According to HSE06-D3(BJ)//r2SCAN+rVV10, the etch step (*Ge)GeCl3 + HF(g) → *GeH + GeCl3F(g) (HF breaking the last Ge-Ge back bond; once the site has reacted with 2 Cl2) on Ge(100)-2×1 with the dangling bond of every dimer atom saturated by one Cl (1.28 nm² surface cell) (remark: includes the strain of a crowded layer; its k-points omit Γ, so the gap may be too wide; may include the relief of strain in an etched pit) has a computed thin-slab band gap including surface states after the reaction step and removal of any gaseous product of 1.82 eV, an E_HOMO − E_vac of the slab (after the step, any gaseous product desorbed) of -6.73 eV and a lowest unoccupied eigenvalue of the reacted slab, referenced to the vacuum level, with no gas-phase products present of -4.91 eV.
At the r2SCAN+rVV10//rev-vdW-DF2 level, 1,3-cyclopentadiene on NiAl(100) with Al termination (remark: the same calculation in rev-vdW-DF2 missed its lab check) shows an energy of adsorption (negative = exothermic) of -2.81 eV and a formation energy relative to CH4(g) and H2(g) of 3.95 eV.
According to rev-vdW-DF2, an ordered monolayer of the phosphonic acid C18H39O3P (R-PO(OH)2 → RPO3* + H2, R = octadecyl) on clean Al(111) (molecules packed at 3.63 per nm², 1 to a cell) (remark: not checked against measurements; a thicker slab binds a little more weakly) has a reaction energy per molecule relative to the uncoated surface and gas-phase molecules (negative = favorable) of -4.64 eV and a ΔE_rxn per unit area (vs uncoated surface + gas, negative if exothermic) of -16.8 eV/nm².
At the r2SCAN ΔSCF on r2SCAN+rVV10 geometries level, an F atom (in F3S; bonded to S; F-S 1.56 Å; one of 2 alike) of reacted SF6 (split into F3S (on N), F (on N) and 2 × F (on Ga)) on clean GaN(10-10) slab (surface concentration Γ = 1.01 nm⁻²) (remark: its lab check passed, but had no case like this; other products may be lower; less sure, as electrons probably drifted into a level that the hole pulls down) shows a F 1s core-level binding energy (CLBE, from the surface's pre-adsorption vacuum level, aligned to one measured peak) of 692.19 eV.
According to HSE06 on r2SCAN+rVV10 geometries, wurtzite ZnS alloyed with Ca at 16.7% of the cation sites (zero external stress, single Zn40Ca8S48 SQS cell, lowest-lying free (unconstrained) switching path found, 48-f.u. cell) (remark: not checked against measurements) has a polarisation switching barrier of 56.5 meV per formula unit.
At the LAK on r2SCAN geometries level, a Ga atom (bonded to 4 O; to 5 O without the defect; 4.00 Å from the defect) at an O vacancy holding one H (charge -1; as H on metal; the missing O was bonded to 2 Ga and 1 Zn; nearest metals Ga at 1.4 Å, Ga at 2.1 Å, Zn at 2.6 Å, Ga at 2.9 Å and Ga at 3.1 Å) in amorphous mixed oxide of indium, gallium and zinc in the atomic proportions 1:2:1 (remark: such values missed their lab check; a learned potential made the glass; it may ionize in a larger cell; metals trap two of the electrons, and in HSE06 such forms are almost never as stable as charge +1) shows a ⁷¹Ga C_Q of 15.2 MHz.
According to rev-vdW-DF2 on r2SCAN+rVV10 geometries, one He atom on free-standing pristine monolayer 1H-MoSe2 (remark: r2SCAN+rVV10 missed its lab check on the few such cases measured; partly strain, at r2SCAN+rVV10's lattice constant) has an energy of the penetration transition state with respect to the free gas of 4.55 eV, a ΔE‡ for passage through the sheet from the physisorption well of 4.56 eV and an activation energy E_a from the in-pore minimum to the highest point of the crossing path of 0.080 eV.
At the rev-vdW-DF2//r2SCAN+rVV10 level, the removal of one surface atom as SiH(g) on initially bare Si0.5Ge0.5(100), with buckled dimers (p(2×2)), after adsorbing 3.3 H per nm² (1.23 nm² cell) (remark: not checked against measurements; an upper bound; one random arrangement of the alloy) shows a ΔE_removal at the most favorable site found, with any ligands drawn from the surface of 5.73 eV.
At the binary-encounter-Bethe (BEB) theory on Hartree-Fock orbitals with an ωB97M-V threshold level, gaseous LaH(tBu)2 (name: bis(tert-butyl)hydridolanthanum) (remark: not checked against measurements) shows a total electron-impact ionization cross section at 50 eV of 27.2 Å², a total electron-impact ionization cross section at 70 eV of 28.4 Å², a total electron-impact ionization cross section at 100 eV of 27.3 Å², a total electron-impact ionization cross section at 200 eV of 21.2 Å², a total electron-impact ionization cross section at 500 eV of 12.2 Å² and a total electron-impact ionization cross section at 1000 eV of 7.36 Å².
According to HSE06 on r2SCAN geometries, an O atom (bonded to 4 Zn; 2.95 Å from the defect) at an O vacancy holding two H (charge +2; as one H on metal and a hydroxyl; the missing O was bonded to 4 Zn; nearest metals Zn at 1.9 Å, Zn at 2.0 Å, Zn at 2.4 Å, Zn at 2.7 Å and Zn at 3.5 Å) in gallium zinc oxide (amorphous, 1 Ga per 5 Zn) (remark: such values missed their lab check; a learned potential made the glass; the sign means little, as η is near 1) has a C_Q(¹⁷O) of -1.73 MHz.
According to r2SCAN + Boltzmann transport with a constant relaxation time, CaCuSn (Imm2) (r²SCAN meta-GGA geometry, axes labelled b, c, a from longest to shortest) (remark: this method missed its lab check on Hall coefficients for a constant mean free path; so anisotropic that a polycrystal's value can lie far from the mean) has a weak-field ordinary Hall coefficient at 295 K with the magnetic field along the a axis of 5.02 ×10⁻¹⁰ m³/C, a weak-field ordinary Hall coefficient at 295 K with the magnetic field along the b axis of 13.4 ×10⁻¹⁰ m³/C, an initial slope dρ_H/dB of the ordinary Hall resistivity at 295 K for B ∥ c (negative if electron-like) of 5.83 ×10⁻¹⁰ m³/C and a low-field ordinary Hall constant at 295 K, averaged over field directions (positive if hole-like) of 8.07 ×10⁻¹⁰ m³/C.
At the r2SCAN molecular dynamics level, one impact of a neutral 50 eV Ar atom on bare W(110) (incident at 55° from the normal, on a line that passes 1.26 Å from W at the top and 1.01 Å from W at the top, slab at 0 K) (remark: one trajectory, not a mean) shows a final E_k(remaining atoms) at t = 169 fs of 3.96 eV, a ΔE_pot at end of run (169 fs) of 4.79 eV and an accumulated damping loss E_damp to the surrounding solid at the last time step (t = 169 fs) of 2.28 eV.
At the r2SCAN with HSE06 band edges level, an interstitial K atom (K_{i}) in FeSi-type RuSi (remark: the carriers may be the host's own; a lower state may be missing; the guest may have taken a host atom's site; a further charge may be stable; this method missed its lab check) shows a highest thermodynamically stable charge state of 1 e and a lowest stable charge state q of 0.00 e.
According to HSE06 ΔSCF on r2SCAN+rVV10 geometries, a Cl atom (bonded to Hf, and to Ta of the surface) of intact adsorbed HfCl4 on non-crystalline Ta2O5 carrying 4.7 OH per nm² of surface (surface concentration Γ = 0.79 nm⁻²) (remark: not checked against measurements; one small patch, and a learned potential made the glass; the surface is metastable, as it has a lower form) has a Cl 2p3/2 binding energy shift relative to Cl bonded to Hf in gas-phase HfCl4 of -2.77 eV.
At the PBE0-D3(BJ)/SMD//B3LYP-D4 level, acidic H3O⁺-promoted hydrolysis of Ge(GeH3)3-GeH3 in water breaking the Ge-Ge bond (cluster model of Ge) (1 M etchant, +3 explicit H2O, direct reaction, no adduct formed) (remark: this method missed its lab check) shows a Gibbs energy change ΔG for forming the prereaction complex from the separated reactants at 25 °C of 27.4 kJ/mol, a ΔG(separated reactants → TS, 25 °C) for concerted Ge–O formation, Ge–Ge cleavage and 2 H transfers of 188.9 kJ/mol and a free energy of the product complex with respect to the isolated reactants at 25 °C of 66.8 kJ/mol.
At the r2SCAN-D4//ωB97X-D3(BJ) level, the gas-phase reaction SiBr3Cl + HCl → SiBr2Cl2 + HBr shows an enthalpy of reaction at 298 K of -7.1 kJ/mol.
At the ωB97X-D3(BJ) level, the gas-phase Ga(C2H5)2(CH3)···Al(CH3)3 adduct formed prior to ligand exchange to Ga(C2H5)(CH3)2 and Al(C2H5)(CH3)2 (singlet spin state) shows a ΔS(298 K, 1 bar) relative to separated reactants of -204.5 J/(mol K), a Ga–Al bond length (additional bond between the reactants) of 2.55 Å, a Mayer bond order (MBO) of the additional Ga–Al bond linking the reactants of 0.24, a C–Al bond length (additional bond between the reactants) of 2.13 Å, a Mayer bond order (MBO) of the additional C–Al bond linking the reactants of 0.57 and a Hirshfeld fragment charge (first reactant) of 0.04 e.
At the PBEsol on HSE06 geometries level, Ti on the Si site complexed with the C self-interstitial (Ti_{Si}–C_{i}) in 4H-SiC (4H polytype, charge +1, spin 1/2, on the quasi-cubic site of Si, about Cs symmetry, nucleus: Si with 4 C at 1.86 to 1.93 Å, 4.54 Å from the atom with the most spin) (remark: this charge is never the stable one; the isotropic part lacks core polarization) shows an isotropic ²⁹Si hyperfine parameter A_iso of -36.4 MHz and a b(²⁹Si) (A∥ = a + 2b) of -3.95 MHz.
At the RPBE//rev-vdW-DF2 level, the reaction SiH3CH3* → SiH2CH3* + H* on Si-terminated MnP-type RhSi(011) (axes b < a < c) precovered with 12.6 Si per nm² (surface cell area 1.58 nm²) (remark: the search may have missed a lower arrangement of the layer; the reactant is unbound in this method, so this means little) shows an activation energy from the adsorbed reactant of 0.72 eV.
According to HSE06 ΔSCF on r2SCAN+rVV10 geometries, an O atom (in C4FeO4; bonded to C; 2.7 Å above the adsorbate-free surface's top heavy atom; one of 2 alike) of the adsorbed product of the step Fe(CO)5 → Fe(CO)4* + CO on hydroxylated α-Al2O3(0001) surface with 15.3 bridging OH groups per nm² (surface concentration Γ = 0.73 nm⁻²) (remark: not checked against measurements; the product may have lower forms; less sure, as electrons probably drifted into a level that the hole pulls down) has a core-level O 1s binding-energy shift relative to O bonded to C in gaseous Fe(CO)5, a mean over 5 such atoms of -2.03 eV.
According to r2SCAN on r2SCAN+rVV10 geometries, an F atom (bonded to N; one of 3 alike) of intact adsorbed NF3 on surface-hydroxylated m-HfO2(001) (7.6 OH_br/nm²) (surface concentration Γ = 0.95 nm⁻²) (remark: at best metastable, as a reacted form is lower; less sure, as electrons probably drifted into a level that the hole pulls down) has a Bader atomic charge q(F) in the core-hole final state, hole charge counted of 0.21 e and a Bader electrons gained by the adsorbate upon core-hole creation (overestimates the charge transfer) of 0.29.
At the transition-state theory with Eckart tunneling on ωB97M-V//ωB97X-D3(BJ) level, the gas-phase ligand metathesis Ti(N(CH3)2)4 + BCl3 ⟶ Ti(N(CH3)2)3Cl + BCl2N(CH3)2 (remark: not checked against measurements; in ωB97M-V at 300 °C it's limited by collisions, so only an upper bound; overstated, as the saddle lies below the reactants) shows a log10(k_∞/k_coll) at 100 °C of 0.0, a log10(k_∞/k_coll) at 200 °C of 0.0, a log10(k_∞/k_coll) at 300 °C of 0.0 and a log10(k_∞/k_coll) at 400 °C of 0.0.
At the LDA level, Mg-Ti co-doped wurtzite AlN with 16.7% Mg and 16.7% Ti on the cation sites ((0001) film, -3% biaxial strain, one Al32Mg8Ti8N48 SQS, lowest-barrier unconstrained switching path found, 48 f.u.) (remark: not checked against measurements) shows a polarisation switching barrier of 83.0 meV per formula unit.
At the binary-encounter-Bethe (BEB) theory on G0W0 levels//ωB97X-D3(BJ) level, gaseous Ru(O)H2 (name: dihydridooxoruthenium) (remark: not checked against measurements) shows a Maxwellian electron-impact ionization rate coefficient at T_e = 2 eV of 2.6e-16 m³/s, a Maxwellian electron-impact ionization rate coefficient at T_e = 3 eV of 2e-15 m³/s, a Maxwellian electron-impact ionization rate coefficient at T_e = 5 eV of 1.3e-14 m³/s and a Maxwellian electron-impact ionization rate coefficient at T_e = 10 eV of 6.1e-14 m³/s.